First-principles data

Mn2Ag2AlS6 (#12) by DFT-PBEsol => softest optical mode frequency at q = 0 (negative if unstable) 36.34 cm⁻¹